Simulation summary

monoclinic Cu2MgS3SeSi [Cm], Se monovacancy (V_{Se}), in the growth that favours it most | r2SCAN with HSE06 band edges | formation energy E_f of the defect with charge +2 for a Fermi level at the top of the valence band 1.37 eV | formation energy E_f of the defect with charge +1 for a Fermi level at the top of the valence band 2.29 eV | formation energy E_f of the defect with charge 0 for a Fermi level at the top of the valence band 2.50 eV | formation energy E_f of the defect with charge -1 for a Fermi level at the top of the valence band 4.51 eV | formation energy E_f of the defect with charge -2 for a Fermi level at the top of the valence band 6.97 eV | formation energy E_f of the defect with charge -3 for a Fermi level at the top of the valence band 9.95 eV
Sr2MgH6 [P-3m1], Li on Sr's site, in equilibrium with the phases into which the crystal would decompose | r2SCAN with HSE06 band edges | formation energy E_f of the defect with charge +1 for a Fermi level at the top of the valence band 0.84 eV | formation energy E_f of the defect with charge -1 for a Fermi level at the top of the valence band 3.48 eV
rock-salt SrTe [Fm-3m], Li on Sr's site, in the growth that favours it most | r2SCAN+rVV10 with HSE06 band edges (remark: further charges may be stable) | formation energy E_f of the defect with charge +1 for a Fermi level at the top of the valence band 1.75 eV | formation energy E_f of the defect with charge 0 for a Fermi level at the top of the valence band 1.30 eV | formation energy E_f of the defect with charge -1 for a Fermi level at the top of the valence band 1.61 eV
orthorhombic Pd3Rb2Se4 [Fddd], H interstitial (H_{i}), in the growth that favours it most | r2SCAN+rVV10 with HSE06 band edges | formation energy E_f of the defect with charge +1 for a Fermi level at the top of the valence band 1.01 eV | formation energy E_f of the defect with charge 0 for a Fermi level at the top of the valence band 1.91 eV | formation energy E_f of the defect with charge -1 for a Fermi level at the top of the valence band 3.76 eV
monoclinic Cu2S2Se2SiZn [C2], N substitutional on S (N_{S}), in the growth that favours it most | r2SCAN with HSE06 band edges (remark: further charges may be stable) | formation energy E_f of the defect with charge 0 for a Fermi level at the top of the valence band 2.67 eV | formation energy E_f of the defect with charge -1 for a Fermi level at the top of the valence band 3.25 eV
monoclinic Cu2HgSSe3Si [Cm], Cu monovacancy (V_{Cu}), in the growth that favours it most | r2SCAN with HSE06 band edges | formation energy E_f of the defect with charge 0 for a Fermi level at the top of the valence band 0.78 eV | formation energy E_f of the defect with charge -1 for a Fermi level at the top of the valence band 0.83 eV
monoclinic Se2Si [P21/c], Se on the Si site (Se_{Si}), site 4e at 0.12 0.06 0.12, in the growth that favours it most | r2SCAN+rVV10 with HSE06 band edges (remark: further charges may be stable) | formation energy E_f of the defect with charge +2 for a Fermi level at the top of the valence band 0.37 eV | formation energy E_f of the defect with charge +1 for a Fermi level at the top of the valence band 0.96 eV | formation energy E_f of the defect with charge 0 for a Fermi level at the top of the valence band 1.50 eV | formation energy E_f of the defect with charge -1 for a Fermi level at the top of the valence band 3.51 eV | formation energy E_f of the defect with charge -2 for a Fermi level at the top of the valence band 5.93 eV
Dy2O3 [P-3m1], F on O's site, site 2d at 1/3 2/3 0.65, in the growth that favours it most | r2SCAN with HSE06 band edges | formation energy E_f of the defect with charge +1 for a Fermi level at the top of the valence band -3.87 eV